With scalar-relativistic Hartree-Fock, we obtain for a neutral Na atom interacting with a neutral Ga atom in vacuum (lowest electronic state found, classical scattering by the repulsive part of the potential, by centre-of-mass energy) (remark: not checked against measurements) a transport cross section at 100 eV of 2.83 Å², a transport cross section at 300 eV of 1.68 Å², a transport cross section at 1000 eV of 0.797 Å² and a transport cross section at 3000 eV of 0.363 Å². With RPBE//rev-vdW-DF2, we obtain for the reaction chain-C6* → 2 CCC* on Si-terminated PtSi(011) (axes b < a < c) (chain-C6: a chain of bare carbon atoms) (remark: not checked against measurements; the surface itself rearranges) a reaction energy relative to isolated adsorbed species, without coadsorbate interactions of 1.87 eV. Calculations on AlCpCl adsorbed on Al/Ir-terminated IrAl(110) with rev-vdW-DF2 yield a shortest Al–Ir bond length between adsorbate and surface of 2.52 Å, a minimum Al(ads)-Al(surf) bond distance of 2.56 Å, a shortest C–Ir bond length between adsorbate and surface of 2.22 Å, a shortest C–Al bond length between adsorbate and surface of 2.32 Å, a longest C-C bond length in the adsorbate of 1.52 Å and an intra-adsorbate Al–C bond length of 2.18 Å. Calculations on an O atom (bonded to 2 Ga and 2 Zn; to 2 Ga and 1 Zn without the defect; 3.68 Å from the defect) at interstitial H (charge -1; as a hydroxyl; nearest metals Ga at 2.4 Å, Zn at 2.5 Å, Zn at 2.6 Å, In at 2.7 Å and In at 2.8 Å) in non-crystalline InGaZnO4 formed by cooling at 3 kelvin per picosecond with r2SCAN (remark: such values missed their lab check; a learned potential made the glass; metals trap two of the electrons, and in HSE06 such forms are almost never as stable as charge +1; includes a lasting rearrangement of the glass) yield a ¹⁷O quadrupole coupling constant (C_Q) of 2.94 MHz and an asymmetry parameter of the nuclear quadrupole interaction of 0.54. With transition-state theory on rev-vdW-DF2//r2SCAN+rVV10, we obtain for Mo(CO)6 adsorbed on a full inhibitor layer of acetylacetone (enol) (bound by Hacac → C5H7O2* + ½ H2; 3.3 per nm²) on Mo(110) (clean surface) (1.54 nm² cell, gas at 10 Pa) (remark: not checked against measurements; with estimated vibrations) a log10 of the equilibrium fractional coverage of the molecular (non-dissociated) precursor state at 250 °C, ignoring its reactions of -9.7. Calculations on gaseous Si(NMe2)3(OMe) (name: tris(dimethylamino)(methoxy)silane) with ωB97X-D3(BJ) yield a q_Hirshfeld(Si) of 0.48 e, a stockholder (Hirshfeld) charge on each dimethylamido ligand of -0.11 e and a q_Hirshfeld(OMe) of -0.15 e. With r2SCAN ΔSCF on r2SCAN+rVV10 geometries, we obtain for a P atom (bonded to 3 H, and to Ru of the surface) of intact adsorbed PH3 on bare RuAl(110) surface (coverage 1.00 per nm²) (remark: its lab check passed, but had no case like this; at best metastable, as a reacted form is lower) a BE(P 2p3/2) relative to the Fermi edge with single-line experimental calibration of 130.59 eV. With ωB97M-V//ωB97X-D3(BJ), we obtain for the gas-phase dissociation W(iPr)Cl5 → WCl5 + iPr (remark: not checked against measurements) a bond dissociation energy D_0 of 0.69 eV.